PdPtIn2 (Fm-3m) by BEEF-vdW => formation energy -0.44 eV/atom
K2TeCl4I2 (I4/mmm), at 4.5 GPa by r2SCAN+D3(BJ)-ATM => volume 28.2 Å³/atom
rhombohedral perovskite KNbO3, +1% uniaxial strain along [1-100] by r2SCAN (remark: doubtful: the cells may differ in a second way, such as a distortion that only some of them made, so their differences needn't come from the stated change) => lowest optical phonon at the zone centre (negative if imaginary) 183.3 cm⁻¹, mean lattice thermal conductivity at 300 K 8.842 W/(m K), lattice thermal conductivity across the c axis at 300 K 8.631 W/(m K), lattice thermal conductivity along the c axis at 300 K 9.264 W/(m K), mean lattice thermal conductivity at 300 K with a single isotope of each element 8.893 W/(m K) [experimental value: unstrained KNbO3 (orthorhombic, Amm2): thermal conductivity = 4 W/(m K)]
Cu4Al3GaGe4 (I4mm) by PBEsol => density of states within about 0.4 eV of the Fermi level 0.307 states/eV per atom, elastic constant C11 90.84 GPa, elastic constant C12 99.34 GPa, elastic constant C13 77.65 GPa, elastic constant C33 188.1 GPa, elastic constant C44 11.22 GPa
InAlPAs (P3m1), +3% shear strain between [1-100] and [0001] by LDA+SOC => calculated band gap 0.57 eV
CaZrN2 (R-3m), at 4 GPa by SevenNet-0 (machine-learned potential) => lowest optical phonon at the zone centre (negative if imaginary) 125.3 cm⁻¹
Ga2B4As3N3 (P3m1) by WC (remark: doubtful: it includes the strain energy of another functional's geometry) => formation energy -0.33 eV/atom
Ta5Pt (C2/m), +0.75% biaxial strain in the (100) plane by r2SCAN => calculated band gap 0.00 eV
SrAgAuGe2 (I-4m2) by r2SCAN => density of states within about 0.2 eV of the Fermi level 0.295 states/eV per atom
Ag3Al5 (Pmm2) by PET-MAD-S 1.6 (machine-learned potential) => bulk modulus 95 GPa
Laves phase RbBi2, on the lattice of CsBi2 by r2SCAN (remark: doubtful) => density of states within about 0.2 eV of the Fermi level 0.679 states/eV per atom
AlB2-type ZrB2 (P6/mmm), -0.8% uniaxial strain along [1-100] by SevenNet-l3i5 (machine-learned potential) => energy relative to the unstrained cell 0.797 meV/atom, uniaxial stress, positive in tension -3.085 GPa